Y3MgZnGa (Cm)
functional: DFT (LDA)
remark: doubtful: it includes the strain energy of another functional's geometry
energy of mixing from Y3Zn2Ga and Y3Mg2Ga in the P-3m1 structure: -12.71 meV/atom